Calculated properties

Task: estimate the r2SCAN + defect scattering theory result for B_i in Nb [Im-3m].
Answer: Δρ_0/c in the dilute limit 6.25 μΩ cm per at.%